Computed values

compound  case  method  result
Hf<sub>3</sub>S<sub>4</sub>Se<sub>2</sub>  freestanding sheet, +0.75% biaxial strain in its plane  DFT-PBE  theoretical min. direct gap 1.166 eV
2H-LiNbS<sub>2</sub>  -  DFT-PBEsol  theoretical band-gap energy 0.65 eV